Relaxed structures from a DFT study of interstitial H near the interface of amorphous Al2O3 on SnO(001)

They can include metastable forms and reference structures, such as a clean host or a free molecule. Learned potentials proposed many of the starting structures, and made any amorphous part.

A periodic cell (Al50HO123Sn48, charge -1), relaxed in HSE06+D3(BJ):
222
Lattice="10.7281 0 0 0 10.7281 0 0 0 28.4067" pbc="T T T"
Sn 7.156 1.948 1.743
Sn 4.574 4.587 1.73
Sn 9.985 4.753 1.722
Sn 7.19 7.354 1.719
Sn 9.759 10.14 1.746
Sn 1.812 2.038 1.788
Sn 1.843 7.466 1.899
Sn 4.345 9.964 1.915
O 8.602 3.375 2.762
O 3.251 6.022 2.798
O 5.723 0.539 2.874
O 0.37 0.779 2.898
O 5.947 5.905 2.854
O 8.63 6.063 2.864
O 5.744 8.586 2.889
O 8.44 8.746 2.907
O 0.39 8.836 2.888
O 3.034 0.645 2.999
O 8.398 0.71 3.02
O 5.92 3.222 2.98
O 3.243 3.325 2.979
O 0.551 3.461 2.974
O 0.591 6.154 2.959
O 3.066 8.669 3.187
Sn 7.284 4.644 4.006
Sn 9.844 7.43 4.049
Sn 4.505 1.954 4.107
Sn 9.832 2.089 4.056
Sn 1.911 4.718 4.078
Sn 4.546 7.242 4.085
Sn 7.107 10.019 4.074
Sn 1.673 10.119 4.145
Sn 9.972 4.685 6.541
Sn 7.201 1.915 6.553
Sn 1.845 1.951 6.565
Sn 4.605 4.535 6.554
Sn 1.873 7.325 6.561
Sn 7.235 7.294 6.556
Sn 4.462 9.898 6.568
Sn 9.824 10.043 6.57
O 5.808 0.504 7.618
O 8.615 3.32 7.603
O 3.271 5.902 7.605
O 0.461 8.714 7.644
O 3.115 0.532 7.665
O 0.439 0.67 7.674
O 3.252 3.214 7.708
O 0.564 3.35 7.702
O 5.963 5.868 7.654
O 0.595 6.031 7.717
O 8.642 6.012 7.673
O 5.826 8.554 7.697
O 8.508 8.685 7.716
O 8.483 0.642 7.755
O 5.93 3.187 7.763
O 3.153 8.576 7.805
Sn 4.534 1.85 8.848
Sn 9.888 1.998 8.825
Sn 1.925 4.629 8.831
Sn 7.295 4.595 8.824
Sn 4.558 7.199 8.841
Sn 9.92 7.348 8.842
Sn 1.792 9.985 8.851
Sn 7.147 9.965 8.851
Sn 1.915 1.847 11.286
Sn 7.198 1.88 11.334
Sn 4.678 4.453 11.321
Sn 10.014 4.616 11.265
Sn 9.865 10.014 11.313
Sn 2.084 7.194 11.404
Sn 7.154 7.217 11.35
Sn 4.508 9.772 11.439
O 8.654 3.304 12.35
O 3.222 5.641 12.26
O 6.111 5.662 12.289
O 3.13 0.398 12.442
O 5.833 0.43 12.421
O 0.458 0.648 12.388
O 0.623 3.303 12.402
O 8.708 6.004 12.377
O 8.505 0.61 12.471
O 3.317 3.02 12.473
O 0.634 6.004 12.47
O 8.595 8.647 12.528
O 0.482 8.693 12.454
O 5.974 3.064 12.647
O 5.931 8.509 12.606
O 3.154 8.47 12.807
Sn 9.963 7.301 13.368
Sn 2.056 4.474 13.524
Sn 9.928 1.991 13.576
Sn 7.294 4.547 13.6
Sn 4.56 1.72 13.692
Sn 1.773 9.999 13.684
Sn 7.215 9.966 13.666
Sn 4.599 7.82 14.274
H 4.767 9.626 14.675
O 10.422 4.55 15.636
Al 10.343 6.506 15.871
O 1.442 6.238 16.093
Al 1.322 4.503 16.495
O 3.036 8.708 16.474
O 0.049 8.181 16.712
O 8.899 6.042 16.942
O 2.51 3.436 17.038
Al 1.794 7.675 16.998
Al 9.491 4.37 17.118
O 8.827 0.025 17.35
O 0.501 1.55 17.366
O 8.592 2.96 17.623
Al 3.817 9.75 17.591
O 5.754 4.007 17.717
Al 9.816 9.277 17.67
Al 2.123 1.966 17.826
O 3.325 0.66 17.913
Al 9.634 1.499 17.919
O 8.259 8.52 18.001
O 5.601 9.375 18.004
O 0.242 4.676 18.07
Al 7.28 10.189 18.206
Al 6.916 2.957 18.409
Al 8.317 6.825 18.401
O 4.332 6.653 18.53
O 6.659 1.212 18.73
O 1.683 7.071 18.693
O 6.718 6.61 18.941
Al 5.686 5.123 19.047
Al 5.493 7.875 18.999
O 3.003 9.286 19.121
O 10.654 9.409 19.242
Al 0.449 5.876 19.379
O 9.52 1.209 19.64
O 9.415 6.171 19.611
O 2.163 1.916 19.696
Al 3.181 6.138 19.72
Al 2.97 0.249 19.824
O 7.029 4.057 19.839
Al 1.526 8.555 19.952
O 7.619 10.089 19.993
O 1.84 4.99 20.221
Al 6.374 0.753 20.488
O 4.51 5.116 20.456
Al 9.481 10.062 20.472
O 4.513 0.562 20.668
O 5.631 8.367 20.727
Al 2.048 3.28 20.819
O 0.493 7.259 20.807
Al 9.933 1.996 21.105
O 2.945 7.327 21.063
O 1.847 9.968 21.105
O 8.885 8.45 21.329
O 6.195 2.264 21.45
Al 9.373 6.666 21.378
Al 7.174 8.982 21.546
O 0.52 3.035 21.601
Al 7.196 3.856 21.597
O 3.507 3.139 21.822
O 8.798 3.123 21.847
O 10.017 0.374 21.856
O 7.825 5.781 21.922
Al 4.41 7.89 21.93
Al 4.571 1.767 21.98
Al 1.437 6.401 22.09
O 6.801 10.652 22.122
Al 4.288 4.813 22.239
O 10.533 5.562 22.363
O 4.941 6.46 22.746
Al 2.05 9.445 22.756
Al 10.062 3.882 22.928
O 2.582 5.261 22.918
O 5.962 4.292 23.022
O 3.809 9.182 22.981
Al 6.682 6.324 23.149
O 6.852 8.211 23.106
O 1.449 7.815 23.25
Al 10.458 0.542 23.569
Al 7.333 0.581 23.627
O 4.34 1.046 23.566
O 10.454 2.268 23.926
O 1.317 10.575 23.853
O 7.244 2.237 24.135
O 8.894 10.651 24.128
O 9.077 4.366 24.349
Al 4.62 9.946 24.368
Al 2.612 4.793 24.643
Al 5.814 3.318 24.681
O 3.948 3.637 24.657
O 6.366 10.365 24.831
O 7.1 6.599 24.85
Al 6.886 8.407 24.906
Al 1.411 7.412 24.955
Al 3.687 1.792 25.102
O 1.032 4.264 25.211
O 5.093 8.375 25.263
Al 8.343 2.957 25.424
O 2.85 6.4 25.425
O 10.634 6.682 25.468
Al 0.444 2.511 25.567
O 3.559 10.584 25.642
O 2.046 1.796 25.7
Al 10.046 4.991 25.705
O 1.397 8.874 25.831
Al 1.641 10.688 25.821
O 5.248 2.006 25.89
O 6.936 3.994 25.898
Al 9.04 10.56 25.909
O 10.641 0.544 25.952
O 8.43 8.822 26.023
Al 7.022 5.676 26.347
Al 4.28 7.178 26.308
Al 6.27 0.71 26.427
O 7.974 1.143 26.425
O 9.809 3.281 26.446
Al 9.556 7.513 26.673
O 8.73 5.937 26.851
O 5.506 6.189 26.989
O 3.388 8.208 27.442
Al 3.84 9.961 27.411
Al 1.561 8.651 27.63
O 5.478 10.48 27.586
O 2.091 10.373 27.697
O 10.639 8.109 27.882

A periodic cell (Al100HO246Sn96, charge +1), relaxed in HSE06+D3(BJ):
443
Lattice="10.7281 10.7281 0 -10.7281 10.7281 0 0 0 28.4067" pbc="T T T"
Sn 1.756 2.029 1.742
Sn 4.551 4.614 1.694
Sn -0.77 4.713 1.676
Sn -3.565 7.348 1.68
Sn 7.164 7.348 1.683
Sn -1.026 10.101 1.705
Sn 9.702 10.099 1.703
Sn -3.627 12.666 1.705
Sn 7.099 12.667 1.708
Sn 1.757 12.757 1.745
Sn 4.549 15.341 1.693
Sn -0.769 15.44 1.678
Sn 1.826 7.46 1.871
Sn -6.434 9.989 1.883
Sn 4.296 9.991 1.897
Sn 1.825 18.184 1.859
O -2.166 3.337 2.723
O -2.165 14.065 2.724
O 0.305 0.743 2.846
O -4.794 5.93 2.845
O -2.11 6.024 2.817
O 3.243 6.044 2.794
O -5.02 8.611 2.832
O 5.709 8.611 2.841
O -4.796 16.657 2.849
O -2.11 16.751 2.82
O 3.244 16.769 2.794
O 0.349 19.528 2.848
O 3.202 3.346 2.915
O 0.584 6.121 2.913
O -2.326 8.707 2.905
O 8.403 8.707 2.905
O 0.349 8.801 2.855
O -5.074 11.291 2.87
O 5.655 11.293 2.88
O 0.306 11.471 2.852
O -4.848 13.972 2.942
O 5.88 13.973 2.947
O 3.201 14.074 2.918
O 0.584 16.848 2.913
O 0.506 3.425 2.964
O -7.759 11.396 2.982
O -2.398 11.403 2.98
O 2.97 11.396 2.989
O 8.331 11.402 2.977
O 0.505 14.154 2.966
O -7.7 8.691 3.159
O 3.029 8.692 3.166
Sn -0.949 2.052 4.007
Sn -3.465 4.635 3.963
Sn 1.88 4.705 4.034
Sn -6.202 7.267 4.047
Sn -0.91 7.391 4.004
Sn -3.677 10.004 4.035
Sn 7.057 10.005 4.039
Sn -0.95 12.781 4.01
Sn -3.464 15.36 3.964
Sn 1.88 15.435 4.035
Sn -0.905 18.119 4.003
Sn 4.528 7.264 4.051
Sn -9.113 10.11 4.096
Sn 1.613 10.114 4.102
Sn -6.279 12.708 4.062
Sn 4.449 12.713 4.069
Sn 1.785 1.936 6.524
Sn -0.783 4.615 6.511
Sn -3.522 7.271 6.519
Sn 1.838 7.302 6.517
Sn 7.209 7.269 6.511
Sn -6.326 9.942 6.528
Sn 4.404 9.95 6.522
Sn -0.968 9.973 6.524
Sn 9.767 9.976 6.518
Sn -3.581 12.628 6.517
Sn 7.147 12.635 6.518
Sn 1.782 12.67 6.526
Sn -6.145 15.305 6.517
Sn -0.779 15.339 6.51
Sn 4.584 15.314 6.523
Sn 1.849 18.032 6.525
O 0.369 0.6 7.629
O -2.153 3.254 7.599
O 3.211 3.253 7.636
O -2.105 5.938 7.645
O 3.259 5.938 7.615
O -4.946 8.592 7.619
O 0.409 8.646 7.617
O 5.783 8.593 7.609
O -5 11.267 7.638
O 0.367 11.327 7.632
O 5.729 11.273 7.639
O -2.151 13.978 7.594
O 3.209 13.988 7.636
O -2.103 16.665 7.64
O 3.264 16.67 7.631
O 0.414 19.376 7.616
O 0.522 3.282 7.723
O -4.781 5.911 7.691
O 0.584 5.964 7.688
O -2.264 8.614 7.726
O 3.104 8.617 7.744
O 8.468 8.613 7.715
O -7.684 11.302 7.685
O -2.322 11.301 7.715
O 3.043 11.307 7.682
O 8.41 11.303 7.708
O -4.834 13.952 7.726
O 0.521 14.009 7.731
O 5.892 13.958 7.731
O -4.782 16.636 7.681
O 0.589 16.692 7.689
O -7.622 8.617 7.763
Sn -0.896 1.922 8.788
Sn -3.456 4.58 8.795
Sn 1.904 4.607 8.788
Sn -6.193 7.259 8.805
Sn -0.837 7.282 8.799
Sn 4.529 7.257 8.782
Sn -3.643 9.941 8.805
Sn 7.091 9.942 8.794
Sn -9.004 9.97 8.801
Sn 1.724 9.969 8.794
Sn -6.257 12.618 8.8
Sn -0.9 12.646 8.79
Sn 4.47 12.627 8.798
Sn -3.455 15.304 8.785
Sn 1.905 15.339 8.796
Sn -0.834 18.011 8.791
Sn 1.937 7.195 11.217
Sn 7.207 7.221 11.243
Sn 1.822 12.56 11.24
Sn -6.067 15.226 11.238
Sn -0.745 15.174 11.236
Sn 1.817 1.816 11.254
Sn -0.745 4.466 11.256
Sn -3.505 7.224 11.335
Sn -0.96 9.902 11.312
Sn 4.452 9.905 11.262
Sn 9.782 9.929 11.263
Sn -3.566 12.555 11.317
Sn 7.164 12.569 11.306
Sn 4.668 15.258 11.284
Sn 1.959 17.942 11.289
Sn -6.294 9.885 11.352
O 3.336 5.859 12.321
O -7.452 13.889 12.3
O 3.261 13.886 12.301
O -2.042 16.576 12.326
O 0.361 0.511 12.357
O -2.111 3.16 12.377
O -2.011 5.848 12.407
O 0.666 5.86 12.402
O 0.461 8.526 12.374
O -4.887 8.565 12.45
O 5.829 8.56 12.364
O 0.388 11.193 12.422
O 3.051 11.221 12.426
O 5.738 11.228 12.431
O -2.114 13.894 12.383
O -4.717 16.602 12.437
O 0.646 16.583 12.417
O 3.332 16.582 12.407
O 0.426 19.257 12.354
O 0.58 3.174 12.479
O -4.698 5.861 12.496
O 3.148 8.537 12.45
O -7.685 11.232 12.491
O -4.992 11.239 12.467
O -2.319 11.197 12.492
O 8.403 11.191 12.471
O -4.795 13.923 12.529
O 0.566 13.878 12.469
O 5.932 13.915 12.54
O -2.226 19.225 12.531
O -7.595 8.54 12.588
O -2.184 8.498 12.62
Sn -0.797 17.894 13.326
Sn -0.736 7.147 13.415
Sn 2.005 4.481 13.501
Sn 4.571 7.183 13.544
Sn 1.763 9.892 13.512
Sn 1.986 15.191 13.515
Sn -0.85 1.845 13.597
Sn -3.408 4.5 13.627
Sn -9.001 9.913 13.626
Sn 7.093 9.888 13.593
Sn -6.257 12.592 13.618
Sn -0.851 12.584 13.622
Sn 4.477 12.58 13.61
Sn -3.417 15.246 13.585
Sn -6.162 7.186 13.675
Sn -3.623 9.902 13.655
O -0.286 15.315 15.622
O -0.107 4.652 15.702
H 2.638 9.256 15.752
Al -0.387 17.27 15.869
Al -0.153 6.634 16.009
O 1.447 17.028 16.042
O 1.733 6.268 16.26
O -7.699 8.823 16.443
O 3.195 8.859 16.455
O 0.086 8.262 16.644
Al 1.313 15.32 16.553
Al 1.435 4.542 16.65
O 0.024 18.934 16.678
O -1.871 16.794 16.894
Al 1.813 18.474 16.948
O -1.707 6.093 16.959
O 2.654 3.5 17.146
Al -1.136 4.428 17.13
O 2.554 14.349 17.117
Al -1.247 15.128 17.086
O 0.56 1.69 17.327
Al 2.553 7.415 17.271
O -1.841 10.777 17.33
O 3.486 11.635 17.311
O 0.572 12.397 17.314
O 8.878 10.795 17.352
O -2.064 3.017 17.607
Al -0.86 9.282 17.637
Al -6.885 9.775 17.61
Al 3.912 10.059 17.625
O -2.095 13.684 17.569
Al 2.235 12.765 17.707
O -4.905 14.692 17.735
O 5.83 14.788 17.674
Al -0.919 20.012 17.676
Al -1.024 1.551 17.909
O -7.371 11.417 17.933
Al -1.011 12.244 17.886
Al -8.541 12.736 17.86
O -2.435 8.554 18.007
O 8.221 8.559 17.998
O -5.094 9.402 17.984
O 5.614 9.495 18.009
O 0.313 4.721 18.148
O 0.201 15.494 18.051
Al -3.395 10.194 18.195
Al 7.325 10.279 18.221
O 4.035 7.061 18.328
Al -2.371 6.86 18.396
Al -3.723 13.628 18.384
Al 6.98 13.744 18.394
Al -2.468 17.58 18.352
O -6.373 6.693 18.496
O 1.687 17.851 18.644
O -4.04 11.925 18.712
O 6.7 11.999 18.736
O 6.584 6.601 18.759
O 1.657 7.157 18.775
O -3.979 6.64 18.915
Al 5.481 7.958 18.929
Al -5.013 5.157 19.019
Al -5.204 7.903 18.979
O 2.879 9.602 19.009
O -7.681 9.307 19.133
Al -4.869 15.728 19.104
O -0.057 20.157 19.224
O -0.079 9.449 19.256
Al 0.439 16.675 19.363
Al 0.454 5.936 19.453
O -1.131 1.252 19.626
O -1.299 6.216 19.642
O -1.173 11.979 19.607
O 2.273 12.623 19.611
O -1.354 16.977 19.571
Al 3.184 6.257 19.741
O -8.546 12.672 19.715
Al 3.198 16.889 19.67
O -3.675 4.097 19.832
Al -7.739 10.997 19.839
O -3.57 14.758 19.839
Al 1.463 8.643 19.942
Al 1.56 19.298 19.934
O -3.087 10.113 19.994
O 7.668 10.152 19.998
Al 2.891 11.009 20.107
O 1.853 15.745 20.153
O 1.894 5.071 20.256
O 4.578 5.289 20.319
O 4.524 15.873 20.418
Al -1.26 10.081 20.475
Al 9.534 10.104 20.475
Al -4.336 11.486 20.48
Al 6.411 11.536 20.5
O -5.082 8.395 20.708
O 5.669 8.4 20.657
O -6.194 11.329 20.662
O 4.523 11.319 20.702
Al 2.095 14.035 20.73
Al 2.074 3.331 20.809
O 0.499 17.998 20.769
O 0.513 7.319 20.855
O 3.009 7.464 21.032
O 2.945 18.077 21.024
Al -0.753 2.039 21.105
O -8.879 9.992 21.086
Al -0.756 12.742 21.079
O 1.844 9.98 21.177
O -1.84 8.478 21.346
O -1.816 19.217 21.33
Al -1.367 6.701 21.409
O -4.492 13.02 21.418
O 6.226 13.037 21.447
Al -1.341 17.427 21.358
Al 7.21 9.032 21.529
O 0.582 13.761 21.528
O 0.558 3.089 21.602
Al -3.504 3.907 21.594
Al -3.552 9.003 21.552
Al -3.469 14.579 21.629
O -7.131 13.963 21.722
O -1.901 3.165 21.83
O -0.687 11.124 21.836
O -1.873 13.862 21.848
O 3.528 13.894 21.773
O -2.902 5.808 21.931
Al -6.318 7.92 21.899
Al 4.478 7.966 21.926
O 10.042 11.146 21.856
O -2.888 16.539 21.887
Al -6.122 12.548 21.957
Al 4.615 12.556 22.006
Al 1.433 6.427 22.122
O -3.921 10.677 22.117
O 6.806 10.689 22.117
Al 1.455 17.151 22.064
Al 4.325 4.877 22.194
Al 4.3 15.577 22.205
O -0.174 16.302 22.319
O -0.189 5.593 22.366
O -5.786 6.493 22.715
O 4.972 6.497 22.687
Al -8.671 9.478 22.741
Al 2.071 9.432 22.827
Al -0.654 3.913 22.939
O 2.625 5.305 22.891
Al -0.611 14.625 22.919
O 2.596 16.011 22.888
O -6.91 9.215 22.954
O 3.84 9.231 22.983
O -4.744 15.059 22.98
O 5.962 15.053 23.012
O -3.876 8.236 23.107
O 6.825 8.246 23.068
Al -4.024 17.079 23.124
Al -4.056 6.352 23.153
O 1.456 18.569 23.214
O 1.482 7.814 23.288
O -6.382 11.829 23.535
Al -0.261 0.574 23.581
Al -3.387 11.339 23.62
Al -0.251 11.298 23.555
Al 7.339 11.348 23.626
O 4.358 11.819 23.575
O -9.392 10.616 23.831
O -0.268 2.304 23.91
O 1.328 10.595 23.866
O -0.212 13.024 23.889
O -1.82 10.694 24.113
O 8.894 10.677 24.109
O -3.479 13.005 24.102
O 7.25 13.004 24.13
O -1.65 4.401 24.348
Al -6.097 9.969 24.347
O -1.634 15.113 24.316
Al 4.637 9.988 24.384
Al 2.636 4.824 24.624
O -6.763 14.394 24.622
Al 2.625 15.551 24.619
Al -4.908 14.073 24.666
Al 5.821 14.081 24.685
O 3.956 14.392 24.652
O -4.357 10.399 24.819
O 6.38 10.397 24.829
O -3.612 17.363 24.819
O -3.631 6.627 24.851
Al -3.838 8.435 24.907
Al 6.892 8.441 24.888
Al 1.42 18.168 24.923
Al 1.427 7.423 24.996
Al -7.031 12.548 25.082
Al 3.697 12.557 25.116
O 1.041 4.305 25.162
O 1.04 15.025 25.175
O -5.632 8.407 25.252
O 5.103 8.404 25.253
Al -2.377 2.988 25.426
O 2.873 6.417 25.432
Al -2.382 13.717 25.408
O 2.859 17.16 25.396
O -0.087 17.442 25.43
Al 0.46 2.556 25.544
O -0.088 6.711 25.484
O -7.158 10.622 25.613
O 3.567 10.618 25.648
Al 0.46 13.271 25.552
Al -0.684 5.026 25.703
O -8.672 12.563 25.681
O 2.057 12.557 25.713
Al -0.672 15.749 25.674
O 1.411 8.902 25.837
Al -9.077 10.723 25.791
Al 1.646 10.724 25.836
O 1.408 19.633 25.792
O -0.081 0.57 25.903
O -3.783 4.024 25.902
Al -1.681 10.598 25.898
Al 9.044 10.586 25.892
O -0.081 11.309 25.946
O -5.472 12.767 25.873
O 5.261 12.767 25.898
O -3.784 14.761 25.868
O 8.436 8.849 25.999
O -2.293 8.859 26.015
Al -6.446 7.206 26.294
Al 4.299 7.212 26.313
Al -3.688 16.441 26.323
O -0.898 3.316 26.437
Al -3.706 5.708 26.351
Al -4.455 11.47 26.417
Al 6.284 11.473 26.437
O -2.753 11.913 26.399
O 7.989 11.904 26.417
O -0.91 14.04 26.418
Al -1.159 18.271 26.641
Al -1.172 7.549 26.68
O -1.981 16.693 26.822
O -1.998 5.972 26.854
O -5.225 6.22 26.986
O 5.535 6.229 26.98
O -7.341 8.241 27.422
O 3.4 8.239 27.443
Al -6.886 9.994 27.383
Al 3.849 9.995 27.417
Al 1.57 8.682 27.635
O -5.25 10.512 27.575
O 5.491 10.504 27.587
Al 1.567 19.413 27.587
O -8.638 10.407 27.661
O 2.095 10.404 27.702
O -0.084 8.146 27.886
O -0.078 18.868 27.852
